1. AgCuTlInSe4 (I-4): TPSS (remark: doubtful: it includes the strain energy of another functional's geometry) E_f -0.3 eV per atom
2. Ti2NbAl3 (Cmmm): LDA E_f -0.4 eV per atom
3. BaHfAu2Ga2 (P-6m2): LDA+SOC (remark: doubtful: it includes the strain energy of another functional's geometry) E_f -0.6 eV per atom
4. GaIn3As2PSb (Cm): r2SCAN+rVV10 E_f -0.3 eV per atom
5. Ti3Co2Cu (P4/mmm): PET-OMat-S (machine-learned potential) E_f -0.3 eV per atom
6. TiCu3 (Pm-3m): MS1 (remark: doubtful: it includes the strain energy of another functional's geometry) E_f 0.1 eV per atom
7. TiSi4C5 (I-4m2): PBEsol E_f -0.2 eV per atom
8. Mg3Y2O6 (R3m): MACE-MPA-0+D3(BJ) (machine-learned potential) E_f -3.1 eV per atom
9. V2NiCu (P4/mmm): MACE-MPA-0 (machine-learned potential) E_f 0.0 eV per atom
10. PdIn3 (Cmcm): r²SCAN E_f -0.2 eV per atom
11. GaHBr (Immm): r²SCAN E_f -0.4 eV per atom
12. LaCu2SnGe (I4mm): LDA E_f -0.5 eV per atom
13. Co4GaAl3 (Pmmm): PBEsol E_f -0.6 eV per atom
14. AuNiO2 (P6_3/mmc): PBEsol E_f -0.6 eV per atom
15. Cd2Ge2As3P (C2): PET-MAD-S 1.6 (machine-learned potential) E_f -0.1 eV per atom
16. Ti4N5 (I4/m): LDA E_f -2.0 eV per atom
17. InAuAs2 (P2/m): HSE06 E_f 0.0 eV per atom
18. K2PdO2 (Cmc21): r²SCAN E_f -1.2 eV per atom
19. Li2SiSe3 (Imm2): LDA E_f -0.8 eV per atom
20. Al2ScZn (F-43m): PET-OMat-S (machine-learned potential) E_f -0.2 eV per atom
21. Ga2Al3P3As2 (R3m): r²SCAN E_f -0.6 eV per atom
22. W2CoIr3 (R-3m): MS-PBEl (remark: not the ground state) E_f 0.1 eV per atom
23. ScTiAu2 (Pmma): HSE06 (remark: doubtful: the cell isn't fully relaxed) E_f -0.6 eV per atom
24. SnPb3S3Se (Pmmm): r²SCAN E_f -0.6 eV per atom